CaTiO3 (space group P21/c) (at 600 K) was studied in DFT (r2SCAN), where its cubic anharmonic force as a percentage of the harmonic force at classical thermal displacements equals 20, its 4ph percentage of the scattering rate of heat-carrying modes equals 13 and its wave-like tunneling share of κL in percent equals 35.